## Ti<sub>4</sub>FeIr<sub>3</sub> in I4/mmm
DFT (r2SCAN) results
n(Ti 3d) per atom summed over filled states: 2.9
mean energy of the filled titanium 3d states measured from the Fermi level: -2.90 eV
n(Fe 3d) per atom summed over filled states: 6.8
mean energy of the filled iron 3d states measured from the Fermi level: -2.16 eV
n(Ir 5d) per atom summed over filled states: 8.0
mean energy of the filled iridium 5d states measured from the Fermi level: -4.04 eV

## Ca<sub>2</sub>Ir<sub>2</sub>Ga<sub>3</sub>Sn in Cm
DFT (r2SCAN) results
n(Sn 5s) per atom summed over filled states: 1.4
mean energy of the filled tin 5s states measured from the Fermi level: -7.66 eV
n(Sn 5p) per atom summed over filled states: 2.9
mean energy of the filled tin 5p states measured from the Fermi level: -3.20 eV

## CsGaTiO4 in Cm
DFT (r2SCAN) results
n(Cs 5p) per atom summed over filled states: 5.9
Cs 5p-band center vs. VBM (occupied states): -6.30 eV
n(Ga 4s) per atom summed over filled states: 0.4
Ga 4s-band center vs. VBM (occupied states): -5.11 eV
n(Ga 4p) per atom summed over filled states: 0.8
Ga 4p-band center vs. VBM (occupied states): -2.92 eV

## SrMn3(BO3)4 in C2
r2SCAN+U results
n(Mn 3d) per atom summed over filled states: 4.8
Mn 3d-band center vs. VBM (occupied states): -4.68 eV
n(B 2p) per atom summed over filled states: 1.0
B 2p-band center vs. VBM (occupied states): -6.02 eV
n(O 2p) per atom summed over filled states: 5.0
O 2p-band center vs. VBM (occupied states): -4.46 eV

## La<sub>2</sub>In<sub>3</sub>Ge<sub>3</sub> in Pmmm
DFT (r2SCAN) results
n(In 5p) per atom summed over filled states: 1.7
mean energy of the filled indium 5p states measured from the Fermi level: -3.03 eV
n(Ge 4s) per atom summed over filled states: 1.5
mean energy of the filled germanium 4s states measured from the Fermi level: -7.91 eV
n(Ge 4p) per atom summed over filled states: 2.5
mean energy of the filled germanium 4p states measured from the Fermi level: -2.37 eV

## LaScSi<sub>3</sub> in Cmcm
DFT (r2SCAN) results
n(Si 3p) per atom summed over filled states: 2.9
mean energy of the filled silicon 3p states measured from the Fermi level: -3.69 eV

## CuAu<sub>2</sub>Zn in P4/mmm
DFT (r2SCAN) results
n(Cu 3d) per atom summed over filled states: 9.8
mean energy of the filled copper 3d states measured from the Fermi level: -2.56 eV
n(Au 5d) per atom summed over filled states: 9.8
mean energy of the filled gold 5d states measured from the Fermi level: -4.98 eV
n(Zn 3d) per atom summed over filled states: 10
mean energy of the filled zinc 3d states measured from the Fermi level: -7.86 eV

## Y<sub>5</sub>GeP<sub>4</sub> in I4/m
DFT (r2SCAN) results
n(Y 4d) per atom summed over filled states: 2.0
n(Ge 4s) per atom summed over filled states: 1.4
mean energy of the filled germanium 4s states measured from the Fermi level: -7.56 eV
n(Ge 4p) per atom summed over filled states: 3.1
mean energy of the filled germanium 4p states measured from the Fermi level: -1.01 eV
n(P 3p) per atom summed over filled states: 4.0

## Mo<sub>4</sub>GaSnC<sub>2</sub> in P-6m2
DFT (r2SCAN) results
n(Sn 5s) per atom summed over filled states: 1.3
mean energy of the filled tin 5s states measured from the Fermi level: -8.10 eV
n(Sn 5p) per atom summed over filled states: 2.6
mean energy of the filled tin 5p states measured from the Fermi level: -4.19 eV
n(C 2p) per atom summed over filled states: 3.1
mean energy of the filled carbon 2p states measured from the Fermi level: -5.61 eV

## LaCu<sub>2</sub>Ga<sub>2</sub> in I4/mmm
DFT (r2SCAN) results
n(La 5d) per atom summed over filled states: 2.2
mean energy of the filled lanthanum 5d states measured from the Fermi level: -2.20 eV
n(La 4f) per atom summed over filled states: 0.1
mean energy of the filled lanthanum 4f states measured from the Fermi level: -1.76 eV
n(Cu 3d) per atom summed over filled states: 9.7
mean energy of the filled copper 3d states measured from the Fermi level: -3.10 eV

## YFe<sub>3</sub>Co<sub>2</sub> in P6/mmm
DFT (r2SCAN) results
n(Y 4d) per atom summed over filled states: 2.3
mean energy of the filled yttrium 4d states measured from the Fermi level: -2.60 eV
n(Fe 3d) per atom summed over filled states: 6.7
mean energy of the filled iron 3d states measured from the Fermi level: -2.85 eV
n(Co 3d) per atom summed over filled states: 7.8
mean energy of the filled cobalt 3d states measured from the Fermi level: -2.73 eV

## Sc<sub>2</sub>Ni<sub>4</sub>AlGe<sub>3</sub> in P-4m2
DFT (r2SCAN) results
n(Sc 3d) per atom summed over filled states: 1.8
mean energy of the filled scandium 3d states measured from the Fermi level: -2.11 eV
n(Ni 3d) per atom summed over filled states: 8.9
mean energy of the filled nickel 3d states measured from the Fermi level: -2.29 eV
n(Al 3p) per atom summed over filled states: 2.3
mean energy of the filled aluminum 3p states measured from the Fermi level: -4.05 eV

## Y<sub>2</sub>PtAu<sub>3</sub> in Pmm2
DFT (r2SCAN) results
n(Y 4d) per atom summed over filled states: 2.0
mean energy of the filled yttrium 4d states measured from the Fermi level: -2.90 eV
n(Pt 5d) per atom summed over filled states: 9.1
mean energy of the filled platinum 5d states measured from the Fermi level: -2.94 eV
n(Au 5d) per atom summed over filled states: 9.7
mean energy of the filled gold 5d states measured from the Fermi level: -4.73 eV

## Y<sub>4</sub>PdAg<sub>2</sub>Ga in R-3m
DFT (r2SCAN) results
n(Ga 4s) per atom summed over filled states: 1.2
mean energy of the filled gallium 4s states measured from the Fermi level: -6.34 eV
n(Ga 4p) per atom summed over filled states: 2.6
mean energy of the filled gallium 4p states measured from the Fermi level: -1.90 eV

## TlMnZrTe<sub>3</sub> in Cmcm
r2SCAN+rVV10 results
n(Tl 6s) per atom summed over filled states: 1.9
mean energy of the filled thallium 6s states measured from the Fermi level: -5.70 eV
n(Tl 6p) per atom summed over filled states: 1.1
n(Mn 3d) per atom summed over filled states: 5.5
mean energy of the filled manganese 3d states measured from the Fermi level: -3.45 eV
n(Zr 4d) per atom summed over filled states: 3.0

## C<sub>14</sub>H<sub>16</sub>N<sub>2</sub>S<sub>2</sub> in P2<sub>1</sub>/c
r2SCAN+rVV10 results
n(S 3p) per atom summed over filled states: 3.7
S 3p-band center vs. VBM (occupied states): -3.10 eV

## HfMnIr2 in Pmmm
DFT (r2SCAN) results
n(Hf 5d) per atom summed over filled states: 3.0
mean energy of the filled hafnium 5d states measured from the Fermi level: -3.33 eV
n(Mn 3d) per atom summed over filled states: 5.5
mean energy of the filled manganese 3d states measured from the Fermi level: -3.05 eV
n(Ir 5d) per atom summed over filled states: 8.1
mean energy of the filled iridium 5d states measured from the Fermi level: -3.01 eV

## K<sub>2</sub>ZrSe<sub>3</sub> in Cmcm
r2SCAN+rVV10 results
n(K 3p) per atom summed over filled states: 6.0
K 3p-band center vs. VBM (occupied states): -13.67 eV
n(Zr 4d) per atom summed over filled states: 2.7
n(Se 4p) per atom summed over filled states: 4.8
Se 4p-band center vs. VBM (occupied states): -1.82 eV

## Na<sub>3</sub>Lu(CO<sub>3</sub>)<sub>3</sub> in Ama2
DFT (r2SCAN) results
n(O 2p) per atom summed over filled states: 4.8
O 2p-band center vs. VBM (occupied states): -3.05 eV

## Ba<sub>2</sub>CuSnS<sub>5</sub> in Cmc2<sub>1</sub>
r2SCAN+rVV10 results
n(Ba 5p) per atom summed over filled states: 6.0
mean energy of the filled barium 5p states measured from the Fermi level: -12.12 eV
n(Cu 3d) per atom summed over filled states: 9.5
mean energy of the filled copper 3d states measured from the Fermi level: -2.35 eV
n(Sn 5s) per atom summed over filled states: 1.2
mean energy of the filled tin 5s states measured from the Fermi level: -8.01 eV

## Sc<sub>5</sub>As<sub>2</sub>S in Pnma
DFT (r2SCAN) results
n(Sc 3d) per atom summed over filled states: 2.0
mean energy of the filled scandium 3d states measured from the Fermi level: -1.99 eV
n(As 4s) per atom summed over filled states: 1.6
mean energy of the filled arsenic 4s states measured from the Fermi level: -11.72 eV
n(As 4p) per atom summed over filled states: 4.1
mean energy of the filled arsenic 4p states measured from the Fermi level: -3.69 eV

## Sc<sub>2</sub>MgZnGa<sub>2</sub> in P-6m2
DFT (r2SCAN) results
n(Ga 4p) per atom summed over filled states: 3.2
mean energy of the filled gallium 4p states measured from the Fermi level: -2.15 eV

## MnPd<sub>6</sub>Al<sub>5</sub> in Cmmm
DFT (r2SCAN) results
n(Mn 3d) per atom summed over filled states: 5.4
mean energy of the filled manganese 3d states measured from the Fermi level: -3.46 eV
n(Pd 4d) per atom summed over filled states: 9.4
mean energy of the filled palladium 4d states measured from the Fermi level: -4.00 eV
n(Al 3p) per atom summed over filled states: 2.2
mean energy of the filled aluminum 3p states measured from the Fermi level: -4.15 eV

## C12H16N2 in P21/c
r2SCAN+rVV10 results
n(C 2p) per atom summed over filled states: 2.9
C 2p-band center vs. VBM (occupied states): -3.49 eV
n(H 1s) per atom summed over filled states: 0.8
H 1s-band center vs. VBM (occupied states): -4.61 eV
n(N 2p) per atom summed over filled states: 3.5
N 2p-band center vs. VBM (occupied states): -2.20 eV